When interstitial-type O defect near the interface of an orthorhombic Hf₀.₅Zr₀.₅O₂(100) layer on non-crystalline SiO₂ (1.0 Å deep in the amorphous SiO₂ measured from interface #2, number of bonds: 1 to O for charge +2 e, 1 to Hf and 1 to Si for charge -2 e) is calculated with DFT (r2SCAN) (remark: one site in one model; includes a wider rearrangement of the stack; the defect moves or rebonds away from this site; its depth differs with its charge; the same calculation in HSE06 missed its lab check), the transition level above valence band of orthorhombic Hf0.5Zr0.5O2 (+2/-2) is 1.53 eV.